{"compound": "MnCoPtNi", "space_group": "Pmmm", "method": "MVS", "magnetic moment [μB per atom]": 1.71}